DFT results

The (001) facet of HfAgZn intermetallic [No. 129] (10.7 Å thick film) was studied in DFT-PBEsol, where its work function Φ equals 4.34 eV.

Within TASK, the (110) facet of LiTaCoAl intermetallic [No. 216] (16.6 Å thick film) is found to have a work function Φ of 3.09 eV.

The (10-11) facet of Ta6Zn7 intermetallic [No. 166] (4.3 Å thick film) was studied in hybrid DFT (HSE06), where its work function Φ equals 4.12 eV.

The (10-10) surface of MgYAl [P63/mmc] (17.4 Å film) was studied in DFT-PBEsol, where its work function Φ equals 3.55 eV.